| formula | symmetry | theory | stiffness coefficient c11 [GPa] | stiffness coefficient c12 [GPa] | stiffness coefficient c13 [GPa] | stiffness coefficient c33 [GPa] | stiffness coefficient c44 [GPa] | stiffness coefficient c66 [GPa] |
|---|---|---|---|---|---|---|---|---|
| La2Ir4Ga3Sn | P-4m2, No. 115 | r²SCAN | 186 | 114 | 118 | 202 | 35.4 | 37.4 |